* CuMgP (space group P4/nmm): MS2 computed smallest direct gap 0.805 eV
* Zr3Co4Si4 (space group Immm), -2.4% biaxial strain in the (001) plane: PET-MAD-S 1.6 (machine-learned potential) strain-induced change in total energy 19.38 meV atom⁻¹, ⟨σ_∥⟩ (tension positive) -9.741 GPa
* vacancy-ordered double perovskite Rb2SeBr6 (space group Fm-3m): r²SCAN (remark: doubtful) orientationally averaged effective hole mass (harmonic average) 1.124 m0
* Ni4Zn2Zr3 (space group C2/m): MACE-MPA-0 (machine-learned potential) polycrystalline shear modulus in the Voigt-Reuss-Hill approximation 31.66 GPa, modulus of elasticity (Hill average) 87.15 GPa, Poisson's ratio (Voigt–Reuss–Hill average) 0.376, longitudinal acoustic velocity (polycrystalline average) 4.583 km/s, polycrystalline shear wave velocity 2.042 km/s, Θ_D (elastic) 274.9 K
* CoCr8 (space group I4/mmm), (001) biaxial strain, ε = +1.5%: MACE-MPA-0 (machine-learned potential) strain-induced change in total energy 6.324 meV atom⁻¹, ⟨σ_∥⟩ (tension positive) 5.771 GPa
* C3Ti2V2 (space group R3m), 3 GPa: r²SCAN a-axis lattice constant 2.996 Å, lattice parameter c 28.35 Å, crystallographic density D_x 5.280 g/cm3, mean NN distance 2.046 Å, smallest first-neighbour distance of carbon 1.972 Å, distance from carbon to the furthest atom in its first coordination sphere 2.234 Å
* Ni2Cu2Sn3 (space group Amm2): r²SCAN volume 16.9 Å³/atom
* Sb4Al3PAs6 (space group R3m): PBEsol volume 28.0 Å³/atom
* Cr2Ta5 (space group R-3m), with the lattice vectors of Ta5Mo2: r²SCAN mean NN distance 2.691 Å, average distance from the Cr site to its 8 nearest neighbors 2.774 Å
* Co3Nb2Pt (space group R-3m), +2% axial strain along [1-100] at fixed cross-section: MACE-MPA-0 (machine-learned potential) strain-induced change in total energy 5.744 meV atom⁻¹, tension-positive uniaxial stress 6.500 GPa
* Ge2LuMn2 (space group I4/mmm): PBEsol volume 15.6 Å³/atom
* elpasolite Cs2F6InNa: GW (G₀W₀@r²SCAN) computed smallest direct gap 9.346 eV
* C12H12Br2Cl2AuN2 (space group P-1): LDA (remark: doubtful: it includes the strain energy of another functional's geometry) ΔH_f -0.15 eV atom⁻¹
* Ga5Te6 (space group C2/m): optB88-vdW computed band gap E_g 0.00 eV
* Au2GeP4Sn (space group I-42m): PBEsol DOS near E_F (about ±0.2 eV) 0.372 states/eV per atom
* NpO5S, 2D slab, in-plane ε_xx = ε_yy = +3.6%: PBEsol+U total magnetic moment per atom 0.14 Bohr magnetons per atom
* CsCl-type strontium telluride, 2 GPa: r²SCAN photon energy at which the absorption coefficient reaches 10 μm⁻¹ 2.194 eV, reflectance at 589 nm 28.54 %, n(589 nm) 3.243, k (589 nm) 0.387, n(193 nm) 1.708, k (193 nm) 1.895; vs measured: SrTe (Fm-3m) at ambient pressure: refractive index 2.408 (at 589 nm)
* GaGeSc (space group Cmcm): SOGGA ΔH_f -0.63 eV atom⁻¹
* Al4Co4TaTi3 (space group Pmm2): MACE-MPA-0 (machine-learned potential) (remark: doubtful: it relaxed to a cell whose proportions differ from the given one's by over 8%) ΔH_f -0.29 eV atom⁻¹
* 3R-tantalum disulfide (space group R3m): LDA DOS near E_F (about ±0.2 eV) 0.762 states/eV per atom, average electron speed at the Fermi level 2.799 10⁵ m/s
* ZnGaAlO4 (space group I-4): HSE06@PBE computed band gap E_g 4.50 eV
* moissanite-6H (silicon carbide), under +0.75% shear between [1-100] and [11-20]: PBEsol orientationally averaged effective hole mass (harmonic average) 0.756 m0, median of the energy distribution of optical transitions 7.185 eV, strain-induced change in total energy 0.354 meV atom⁻¹, shear stress 1.412 GPa; vs measured: unstrained SiC (6H, P63mc): hole mass 1 m_e
* C4H16Cl6N2Pt (space group Immm), 8 GPa: r²SCAN+D3(BJ) (remark: doubtful: the cell isn't fully relaxed) volume 9.7 Å³/atom
* AsCl2H5 (space group Imm2): HSE06+D3(BJ) ΔH_f -0.23 eV atom⁻¹